The reaction ZrCp(NMe2)3 → C11H22N3Zr* + H* (by C-H scission; ZrCp(NMe2)3 = (cyclopentadienyl)tris(dimethylamido)zirconium) at a full inhibitor layer of aniline (bound by aniline → C6H6N* + ½ H2; 2.0 per nm²) on W (110), bare (in-plane cell area 1.48 nm², pressure of the gas 10 Pa) was studied in transition-state theory on r2SCAN+rVV10 (remark: not checked against measurements; with estimated vibrations), where its log10(k_−1/s⁻¹) for the reverse step at 250 °C equals 5.7 and its log10 of the reaction probability per surface collision at 250 °C equals -5.0.